* ZnO (F-43m): GGA-PBEsol unit-cell parameter a 4.550 angstrom [experimental value: a = 4.47 Å (zinc-blende)]